Compound  Case  Method  Mean length of the stretching bonds [Å]
hydroxylated α-cristobalite SiO₂(101) (single silanols, 4.9 OH/nm²)  band of the Si-O stretch of OH bonded to Hf and Si (mixed with the torsion of OH bonded to Si; 2 modes per cell) at the reacting site before the step Hf-O-H* + HfCl4 → Hf-O-HfCl3* + HCl (earlier: HfCl4 binds at O-H and loses Cl as HCl, then H2O replaces the grafted group's Cl with OH, releasing HCl (three times)), 1.6 nm² supercell  DFT (PBEsol)  1.679